DFT results

Q: What does r²SCAN give for Cd₃Hg₂ZnTe₆ (cadmium mercury zinc telluride) [P3m1]?
A: The hole effective mass (harmonic mean over directions) is 0.129 m0.

Q: What does r²SCAN give for BaCu₂O₂ (barium copper oxide) [I4₁/amd]?
A: The hole effective mass (harmonic mean over directions) is 0.953 m0.

Task: estimate the MS2 result for Si6Ge5Sn [P3m1].
Answer: hole effective mass (harmonic mean over directions) 0.206 m0

Q: What does rSCAN give for In₈P₇As [Cm]?
A: The hole effective mass (harmonic mean over directions) is 0.172 m0.

Q: What does GFN1-xTB (tight binding) give for GeSi2N4 [P21/m]?
A: The hole effective mass (harmonic mean over directions) is 2.068 m0.

Q: What does GGA-PBEsol give for Pb₂TiSnO₆ (lead titanium tin oxide) [P4/mmm] (remark: doubtful)?
A: The hole effective mass (harmonic mean over directions) is 0.495 m0.

Task: estimate the r2SCAN+rVV10 result for MgZn₅O₆ (magnesium zinc oxide) [C222] (+3% uniaxial strain along [001], other dimensions held).
Answer: hole effective mass (harmonic mean over directions) 0.624 m0

Q: What does GGA-PBEsol give for FeNbO4 [Cmmm] (remark: doubtful: the gap is so narrow that the bands may be inverted)?
A: The hole effective mass (harmonic mean over directions) is 0.918 m0.

Task: estimate the GGA-PBE result for W₃MoO₁₂ (tungsten molybdenum oxide) [I4mm] (remark: doubtful).
Answer: hole effective mass (harmonic mean over directions) 1.623 m0

Task: estimate the optB88-vdW result for GeSi₃O₈ [Immm] (+1.5% biaxial strain in the (010) plane).
Answer: hole effective mass (harmonic mean over directions) 1.342 m0

Task: estimate the GFN1-xTB (tight binding) result for SnSi₄C₅ [R3m].
Answer: hole effective mass (harmonic mean over directions) 1.187 m0

Task: estimate the revPBE result for In2Ge2O7 [Fd-3m] (+2% biaxial strain in the (001) plane) (remark: doubtful).
Answer: hole effective mass (harmonic mean over directions) 1.750 m0

Task: estimate the r²SCAN result for MgGe2ZrO5 [P3m1] (+1.5% biaxial strain in the (0001) plane, other dimensions held).
Answer: hole effective mass (harmonic mean over directions) 4.067 m0

Task: estimate the GGA-PBE result for ilmenite-type NiMnO₃ (+3% uniaxial strain along [1-100]) (remark: not the ground state; doubtful: the gap is so narrow that the bands may be inverted).
Answer: hole effective mass (harmonic mean over directions) 1.715 m0

Q: What does GGA-PBE give for Sr2HfTiO6 [Pmm2] (-3% biaxial strain in the (001) plane) (remark: doubtful)?
A: The hole effective mass (harmonic mean over directions) is 1.338 m0.

Task: estimate the SCAN result for SnPb₃O₄ (tin lead oxide) [I4mm] (+2.4% biaxial strain in the (001) plane, other dimensions held).
Answer: hole effective mass (harmonic mean over directions) 2.689 m0

Q: What does WC give for Sr₃O₂Se [P3̄m1]?
A: The hole effective mass (harmonic mean over directions) is 0.595 m0.

Q: What does RPBE give for ordered chalcopyrite SnZnP₂?
A: The hole effective mass (harmonic mean over directions) is 0.169 m0.

Q: What does GGA-PBE give for ZrTiO₄ (zirconium titanium oxide) [P2/c] (+2% biaxial strain in the (010) plane, other dimensions held) (remark: doubtful)?
A: The hole effective mass (harmonic mean over directions) is 1.893 m0.

Q: What does GGA-PBE give for YAlO₃ (yttrium aluminum oxide) [R32] (remark: doubtful)?
A: The hole effective mass (harmonic mean over directions) is 1.703 m0.

Task: estimate the optB88-vdW result for Sc2TiSiO7 [Cm] (+1% uniaxial strain along [100], other dimensions held) (remark: doubtful).
Answer: hole effective mass (harmonic mean over directions) 5.046 m0

Task: estimate the AM05+U result for Cu2InScO4 [C2/m] (remark: doubtful).
Answer: hole effective mass (harmonic mean over directions) 2.646 m0

Q: What does DFT-LDA give for a nanosheet of InTe (indium telluride) (+0.5% biaxial strain in its plane)?
A: The hole effective mass (harmonic mean over directions) is 3.823 m0, the strain energy is 0.383 meV per atom and the average in-plane stress σ2D (+ tensile, − compressive) is 0.308 N/m.

Q: What does MS2 give for Cu2O [Pn-3m]?
A: The hole effective mass (harmonic mean over directions) is 0.355 m0.
Measurements on Cu2O (Pn-3m) find a hole mass of 0.58 m_e (cyclotron resonance).

Task: estimate the DFT-LDA result for ScAlO₃ (scandium aluminum oxide) [R3c].
Answer: hole effective mass (harmonic mean over directions) 1.112 m0

Q: What does PBE+D3(BJ) give for MoSeTe [P6̄m2]?
A: The hole effective mass (harmonic mean over directions) is 0.782 m0, the modulus of rigidity (Hill average) is 41.64 GPa, the Young's modulus E in the Hill approximation is 99.03 GPa, the single-crystal elastic constant C11 is 161.4 GPa and the single-crystal elastic constant C12 is 35.09 GPa.

Q: What does PBE+D3 give for Si₅GeN₈ [Pm] (+3% biaxial strain in the (001) plane)?
A: The hole effective mass (harmonic mean over directions) is 1.020 m0.

Q: What does GGA-PBE give for SnSiO4 [P21] (remark: doubtful)?
A: The hole effective mass (harmonic mean over directions) is 4.384 m0.

Task: estimate the GGA-PBE result for TaNbO5 [P21/m] (+1.12% shear strain between [010] and [100]).
Answer: hole effective mass (harmonic mean over directions) 2.485 m0, strain energy 0.307 meV per atom and shear stress τ 0.617 GPa

Task: estimate the PBE+D3(BJ) result for B1 NaH (-1.2% uniaxial strain along [001]) (remark: doubtful).
Answer: hole effective mass (harmonic mean over directions) 1.479 m0

Task: estimate the GGA-PBE result for W₃MoS₈ (tungsten molybdenum sulfide) [Imm2] (+2% biaxial strain in the (010) plane).
Answer: hole effective mass (harmonic mean over directions) 0.594 m0

Q: What does GGA-PBEsol give for InGaO₃ (indium gallium oxide) [Cm] (+1.6% uniaxial strain along [001]) (remark: doubtful)?
A: The hole effective mass (harmonic mean over directions) is 1.956 m0.